Computed values

formula	symmetry	case	measured	method	remark	result
YPdAs	P31m	Al substituting for As (next to 3 Pd and 6 Y), 1 in 9	-	MS-B86bl	doubtful: it includes the strain energy of another functional's geometry	substitution energy 2.19 eV
Rb2ZrBr6	I4/m	neutral Ar interstitial, 36-atom cell	-	HSE	-	calculated largest spacing between adjacent energy levels near the Fermi level 3.797 eV; calculated highest occupied to lowest unoccupied eigenvalue gap 3.797 eV
LaRhSi2(010) surface	P21/m	8.2 Å thick	-	PBEsol+DMFT	-	largest local d moment surviving at long times in the paramagnet 0.076 μ_B; largest unscreened (instantaneous) d-shell local moment 1.178 μ_B; quasiparticle mass enhancement factor m*/m_b 1.032
Ag2ZnSiO4	Pc	Re replacing Zn, substitution level 1/4	-	HSE	-	calculated largest spacing between adjacent energy levels near the Fermi level 1.450 eV
Pb3SnSe4	I4/mmm	(100) surface, 6.1 Å film	-	PET-OMat-S (machine-learned potential)	-	surface energy per unit area 0.09 J/m2
Zr4N4At3I	Fmm2	-	-	rMGGAC	-	calculated energy gap 1.42 eV
MnRh3Ga2(11-20) surface	P-3m1	6.3 Å thick	-	GGA-PBEsol	-	average nearest-neighbour interatomic distance 2.526 Å; height difference between the highest and lowest nuclei in the film 4.376 Å; shortest interatomic distance 2.486 Å
Pd5Ag(010) surface	Cmmm	11.7 Å thick	-	rev-vdW-DF2	-	work function φ 5.17 eV
Cu2InGaS4	I-42m	-	-	HSE12s	-	calculated largest spacing between adjacent energy levels near the Fermi level 1.675 eV; calculated highest occupied to lowest unoccupied eigenvalue gap 1.675 eV
RhSn	P-3m1	Co replacing Rh, substitution level 1/18	-	r²SCAN	-	DOS near E_F (about ±0.4 eV) 0.405 states/eV per atom
Ta3Nb2C5	Immm	(010) surface, 4.4 Å film	-	r²SCAN	-	average nearest-neighbour interatomic distance 2.139 Å; height difference between the highest and lowest nuclei in the film 2.321 Å; shortest interatomic distance 2.117 Å
TiNbWAl	F-43m	neutral W-on-Nb antisite, 32-atom cell, from the pure elements	-	PET-OMAD-S (machine-learned potential)	-	ΔE_f 0.44 eV
Ga3AlSiO8	Cm	Cl replacing O (site 2 of 8), substitution level 1/16	-	SevenNet-0 (machine-learned potential)	-	substitution energy 4.32 eV
Zr3Ge2	P4/mbm	neutral vacancy on the Ge sublattice, 30-atom host supercell, Zr-rich regime	-	GGA-PBEsol	-	ΔE_f 1.35 eV
Ti6O7	C2/m	N replacing O (site 3 of 4), substitution level 1/14	-	r²SCAN	-	unit cell dimension a 9.902 Å; lattice parameter b 5.894 Å; unit-cell parameter c 4.988 Å; average bond length at the dopant site (4 nearest neighbors) 1.987 Å; relative change in volume per atom 0.497 %
FrLuS2	-	(11-20)-oriented film, around 8 Å in thickness, indices relative to the ordered structure's axes, outermost Fr exchanged for Rb	-	HSE	-	IP 4.95 eV
Ag3Cu7	P4/mmm	-	-	EAM (force field)	doubtful: it relaxed to a cell whose proportions differ from the given one's by over 8%	bulk modulus B_0 136 GPa
PtN2	Pa-3	V substituting for Pt, 1 in 8	-	r²SCAN	doubtful: the moment doesn't fit the electron count, so bands are partly filled on this k-mesh	total magnetic moment per cell 1.281 μ_B; largest on-site spin moment 1.559 μ_B
Hg4Pd5	I4/mmm	-	-	r²SCAN	-	DOS near E_F (about ±0.4 eV) 0.421 states/eV per atom
Sb7PS12	Pm	-	-	PET-OMAD-S (machine-learned potential)	doubtful: it includes the strain energy of another functional's geometry	E_mix (ref. Sb2S3 and P2S3, both Pnma) 16.44 meV atom⁻¹
gamma-Si3N4	-	-	Si3N4 (amorphous): electron mass 0.5 m_e (film, approximate value)	AM05	-	electron effective mass 0.38 m_0
Fr2BiF6	P-3m1	-	-	PET-MAD-S 1.6 (machine-learned potential)	-	average volume per atom 19.8 Å³ per atom
Li2HfBr6	P-31m	-	-	HSE06+D3	-	calculated smallest valence-to-conduction band gap at the same k-point 4.575 eV
Pt5Cu3	R-3m	neutral vacancy on the Pt sublattice (site 1 of 3), 32-atom host supercell, Cu-rich regime	-	rMS-RPBEl	doubtful: it includes the strain energy of another functional's geometry	ΔE_f 1.46 eV